Computed values

The C_i–Al_Si complex in 4H-SiC (space group P63mc) (4H polytype, charge +3, Cs symmetry, atom: the defect's Al, with 5 C and 2 Si as neighbours) was studied in r2SCAN meta-GGA (remark: further local modes may be missing), where its ωE (stiffest axis, all other atoms clamped) equals 578 cm^-1, its middle principal Einstein frequency of the atom with the rest of the lattice held fixed equals 456 cm^-1 and its ν̃_E (softest axis, all other atoms fixed) equals 328 cm^-1.
an isolated Sn adatom on a 1T-PtS2 monolayer was studied in transition-state theory on rev-vdW-DF2 with r2SCAN+rVV10's prefactor (remark: the same calculation in r2SCAN+rVV10 missed its lab check on barriers; only a scale, as the barrier is under 3 kT), where its per-path rate constant for hopping in the lowest-barrier direction at 100 °C equals 2.3e+11 s⁻¹, its per-path rate constant for hopping in the lowest-barrier direction at 250 °C equals 4.8e+11 s⁻¹ and its per-path rate constant for hopping in the lowest-barrier direction at 400 °C equals 7.2e+11 s⁻¹.
A Ga atom (bonded to 4 O; 3.35 Å from the defect) at interstitial H (charge -1; as a hydroxyl; nearest metals Ga at 2.6 Å, In at 2.7 Å, Ga at 2.8 Å, Ga at 2.9 Å and Ga at 3.2 Å) in a-InGaO (In:Ga = 1:5) was studied in HSE06 on r2SCAN geometries (remark: such values missed their lab check; a learned potential made the glass; metals trap two of the electrons, and in HSE06 such forms are almost never as stable as charge +1; includes a lasting rearrangement of the glass; the sign means little, as η is near 1), where its quadrupole interaction constant C_Q of the ⁷¹Ga nucleus equals 15.6 MHz.
Within r2SCAN meta-GGA, an O atom (bonded to 3 In and 1 Zn; 3.68 Å from the defect) at interstitial H (charge -1; as a hydroxyl; nearest metals Zn at 2.4 Å, Zn at 2.4 Å, Zn at 2.5 Å, In at 2.5 Å and In at 3.1 Å) in a-InZnO (In:Zn = 5:1) (remark: such values missed their lab check; a learned potential made the glass; metals trap two of the electrons, and in HSE06 such forms are almost never as stable as charge +1; includes a lasting rearrangement of the glass) is found to have a ¹⁷O quadrupole coupling constant (C_Q) of -1.92 MHz and an EFG asymmetry parameter η of 0.79.
Within HSE06 hybrid DFT, C on O's site with added H near the interface of amorphous Al2O3 on amorphous InGaZnO4 (6.9 Å into the amorphous InGaZnO4 from interface 1) (remark: one site in one model; the passivant doesn't stay bonded at the defect; its depth differs with its charge) is found to have a total spin moment in charge state +7 of 0.00 μ_B.
Within PBEsol on HSE06 geometries, Hg_Si in zinc-blende Si0.5Ge0.5 (space group F-43m) (an ordered alloy, charge +1, spin 3/2, about Td symmetry, nucleus: Si with 4 Ge at 2.38 to 2.40 Å, 3.96 Å from the atom with the most spin, mean of 12 alike) (remark: the ground state is unsure; probably depends on the cell's size; sensitive to the k-mesh) is found to have a site spin magnetisation (Voronoi-cell integration) of 0.035 electrons.
One impact of a neutral 50 eV Ar atom on bare TiN(100) (incident along the normal, aimed at a point 0.1 Å from the middle of the widest gap between the top atoms, on a line that passes 1.40 Å from N at the top and 1.58 Å from N at the top, slab at 0 K) was studied in r2SCAN molecular dynamics (remark: not checked against measurements; one trajectory, not a mean), where its reflected Ar kinetic energy equals 8.00 eV, its kinetic energy of reflected argon normalised to its impact energy (E/E0) equals 16.0 %, its outgoing angle of the reflected argon atom with respect to the surface normal equals 6 deg and its lab-frame scattering angle of reflected Ar w.r.t. its incident direction equals 174 deg.
Within LC-ωPBE-D3(BJ)/SMD//B3LYP-D4, the aqueous oxidation of the Si-Ge bond of SiH(OH)2-GeH3 (a cluster model of SiGe) by H2O2 with NH3 (3 further explicit waters, etchant at 1 mol/L, its parts already together, multistep oxidation) (remark: this method missed its lab check; the change with temperature is unreliable; ωB97M-V's barriers for Ge and SiGe are far above those from measured etch rates) is found to have a log10 of the per-bond transition state theory rate in s⁻¹ at 80 °C with 1 M preformed etchant complex of 0.1.
Within DFT (PBEsol), diffusion of the Si self-interstitial along the coincidence interface of B20 CoSi(001) with Ta-terminated WC-type TaN(0001) (matched at 8:21 surface cells, rotated by 0°, TaN strained by -0.5% and -1.5%) (remark: the same calculation in r2SCAN missed its lab check; an idealized interface; a path might leave an antisite behind; not relaxed in its magnetic state; the defect's lowest form includes an antisite, and might come apart; the interface was relaxed in a higher electronic state) is found to have a lowest-direction migration energy relative to bulk of 1.23 eV.
Within rev-vdW-DF2//r2SCAN+rVV10, the reaction O-SnCl3* + H2O → O-SnCl2(OH)* + HCl (co-reactant's ligand exchange; following O-H* + SnCl4 → O-SnCl3* + HCl; the grafted Sn is bonded to one O and two OH of the surface) on hydroxylated (010) surface of β-Ga2O3 with terminal and bridging OH densities of 5.8 and 5.8 nm⁻², respectively (in-plane supercell area 1.37 nm²) (remark: not checked against measurements) is found to have an adsorption energy prior to reaction, negative for binding of -0.70 eV, a reaction energy from separated reactants to separated products of 0.54 eV and a reaction energy from separated reactants to separated products, best site found of 0.35 eV.
F_P in zinc-blende BP (space group F-43m) (q = -1, spin 1/2, with off-center relaxation of F, defects at 1×10²⁶ m⁻³, phonon-electron scattering omitted) was studied in r2SCAN + T-matrix and Boltzmann transport (remark: this method missed its lab check on dopants that give free carriers; leaves out scattering by the defect's spin or reorientation), where its average phonon-defect scattering rate at 1.5 THz due to the mass difference only equals 0.0050 ns⁻¹, its average phonon-defect scattering rate at 2 THz due to the mass difference only equals 0.016 ns⁻¹, its average phonon-defect scattering rate at 3 THz due to the mass difference only equals 0.083 ns⁻¹, its average phonon-defect scattering rate at 4 THz due to the mass difference only equals 0.28 ns⁻¹, its average phonon-defect scattering rate at 6 THz due to the mass difference only equals 1.8 ns⁻¹ and its average phonon-defect scattering rate at 8 THz due to the mass difference only equals 8.9 ns⁻¹.
An In atom (bonded to 6 O; 3.70 Å from the defect) at interstitial H (charge +1; as a hydroxyl; nearest metals Ga at 2.5 Å, In at 2.7 Å, In at 2.9 Å, Zn at 3.1 Å and Ga at 3.1 Å) in amorphous phase of In-Ga-Zn-O with 2:3:1 cation stoichiometry was studied in HSE06 on r2SCAN geometries (remark: such values missed their lab check, which had only other elements; a learned potential made the glass), where its ¹¹⁵In quadrupolar coupling constant C_Q equals -147 MHz.